Simulation summary

* rhombohedral Ge₄SnSSe₄ (R3m): r²SCAN (remark: doubtful: it relaxed to a cell whose proportions differ from the given one's by over 8%) cell volume per atom 24.2 Å3/atom
* elpasolite LaLiCs₂Cl₆: HSE E_form -2.29 eV per atom
* ZnSnBi2 (I-42d), -0.75% uniaxial strain along [001]: HSE strain energy 0.222 meV/atom, stress along the uniaxial loading direction (positive for tension) -0.275 GPa
* trigonal AlGa₃In₂N₆ (P3m1): GFN1-xTB (tight binding) Hill-averaged shear modulus GH 40.68 GPa, Hill-averaged Young's modulus 106.1 GPa, elastic tensor component C11 147.8 GPa, elastic tensor component C12 62.38 GPa, elastic tensor component C13 54.67 GPa, elastic tensor component C33 175.0 GPa
* orthorhombic Mo₂Ti₂CN (Imm2): MACE-MPA-0 (machine-learned potential) lowest ω_opt(Γ) (< 0 if imaginary) 137.0 1/cm
* cubic AgYMg₂ (F-43m): GGA-PBEsol calculated density 4.718 g/cc, average nearest-neighbor distance ⟨dNN⟩ 3.038 Å, unit cell dimension a 7.017 Å, avg. NN distance at the Y site (8 neighbors) 3.038 Å
* tetragonal Au₃Ni (P4/mmm), -3% (001) biaxial strain: rev-vdW-DF2 near-Fermi-level density of states (DOS, window half-width ≈ 0.2 eV) 0.617 states/eV per atom, average Fermi velocity 5.104 10⁵ m/s
* Al3P2As (Imm2): GFN1-xTB (tight binding) cell volume per atom 21.4 Å3/atom
* tetragonal In₂Hf (P4/mmm): BEEF-vdW cell volume per atom 24.4 Å3/atom
* orthorhombic Al₃Cu₂ZnSm₆ (Cmmm): GGA-PBEsol near-Fermi-level density of states (DOS, window half-width ≈ 0.4 eV) 3.768 states/eV per atom, spin polarisation near the Fermi level 83.52 %, maximum site-projected spin moment 5.601 μB, formation energy referenced to the P4/mmm phases of Sm₂ZnAl and Sm₂CuAl 2.842 meV/atom
* H3SBr (R3m), -1.5% uniaxial strain along [1-100]: HSE06+D3 computed minimum direct energy gap 5.768 eV, strain energy 0.161 meV/atom, stress along the uniaxial loading direction (positive for tension) -0.258 GPa
* monoclinic BiSb₃O₈ (C2): GGA-PBEsol Hill-averaged shear modulus GH 61.37 GPa, Hill-averaged Young's modulus 150.9 GPa, max. Γ phonon freq. (computed cell) 746.0 1/cm, formation energy referenced to the C2/c phases of BiO₂ and SbO₂ -100.9 meV/atom, Poisson's ratio (Voigt–Reuss–Hill average) 0.230, aggregate compressional wave velocity VP 4.821 km s⁻¹
* trigonal Ni₃Ti₂ZrSi₃ (P3m1): r²SCAN unit cell dimension a 3.974 Å, cell length c 9.786 Å, calculated density 5.550 g/cc, average nearest-neighbor distance ⟨dNN⟩ 2.391 Å, minimum distance from Zr to its nearest neighbors 2.473 Å, first-shell Zr bond distance (max.) 2.533 Å
* monoclinic ordered Zr₀.₇₅Ti₀.₂₅Se₂ (Cm): GGA-PBEsol Debye temperature ΘD from the average sound velocity 269.4 K
* orthorhombic GeSi₅ (Imm2), +3% [001] uniaxial strain: Tersoff (force field) strain energy 5.518 meV/atom, stress along the uniaxial loading direction (positive for tension) 2.925 GPa
* Pb4CdTeSe4 (I4/m): r²SCAN calculated density 7.843 g/cc, average nearest-neighbor distance ⟨dNN⟩ 2.957 Å, unit cell dimension a 9.760 Å, cell length c 6.155 Å, average bond length from Te to its 6 closest atoms 3.145 Å, average bond length from Se to its 6 closest atoms 3.073 Å
* FeRuSi2 (P4/mmm): HSE (remark: doubtful: it includes the strain energy of another functional's geometry) formation energy referenced to the Pm-3m phases of FeSi and RuSi 73.22 meV/atom
* monoclinic ordered V₅In₀.₅Ga₀.₅ (C2/m): r²SCAN computed bandgap energy 0.00 eV
* triclinic AuZrCl₆ (P-1): HSE06+D3(BJ) lowest ω_opt(Γ) (< 0 if imaginary) 56.38 1/cm
* triclinic AlInCu₂Te₂Se₂ (P1): HSE computed bandgap energy 1.47 eV
* CaPdSiN (P4/nmm): r²SCAN electrical resistivity at 300 K 27.9 μΩ cm
* orthorhombic ordered Ba₂Zn₀.₅Cd₀.₅ (Cmmm), -4.5% (001) biaxial strain: PET-OMat-S (machine-learned potential) strain energy 18.55 meV/atom, average in-plane stress (tensile positive) -1.533 GPa
* trigonal Mo₃S₃Se₂Te (P3m1), +1.6% axial strain along [1-100] at fixed cross-section: rVV10 lowest ω_opt(Γ) (< 0 if imaginary) 19.43 1/cm
* tetragonal Ac₄Se₃SBr₄ (I-42m): GGA-PBEsol cell volume per atom 32.4 Å3/atom
* trigonal GaTaMnC (P-3m1): rev-vdW-DF2 near-Fermi-level density of states (DOS, window half-width ≈ 0.2 eV) 0.387 states/eV per atom, spin polarisation near the Fermi level -33.02 %, maximum site-projected spin moment 2.271 μB
* tetragonal Cu₃RhMg₄ (P4/mmm): r²SCAN E_form -0.18 eV per atom
* CaBeSbH (P3m1): GGA-PBEsol computed bandgap energy 1.27 eV
* 2H-WS2 (P63/mmc): r2SCAN+D3(BJ) unit cell dimension a 3.169 Å, cell length c 12.40 Å, calculated density 7.640 g/cc, average nearest-neighbor distance ⟨dNN⟩ 2.405 Å, minimum distance from S to its nearest neighbors 2.405 Å, first-shell S bond distance (max.) 2.405 Å; vs measured: a = 3.154, c = 12.362 Å (tungstenite), density = 7.5 g/cm³ (tungstenite, hexagonal, 283 K)
* ZnAl2SnN4 (I-4): PET-OMAD-S (machine-learned potential) lowest ω_opt(Γ) (< 0 if imaginary) 160.8 1/cm
* orthorhombic AlGa₃As₂Sb₂ (Pmm2), -0.8% (100) biaxial strain: GGA-PBEsol lowest ω_opt(Γ) (< 0 if imaginary) 48.99 1/cm
* tetragonal NiRh₂LiC (P4/mmm), in the MgRh₂NiC lattice: r²SCAN (remark: without LO-TO splitting) highest phonon wavenumber at q = 0 (without LO–TO splitting) 562 1/cm
* Ac2Lu2Te5S (Cm): GGA-PBEsol lowest ω_opt(Γ) (< 0 if imaginary) 39.45 1/cm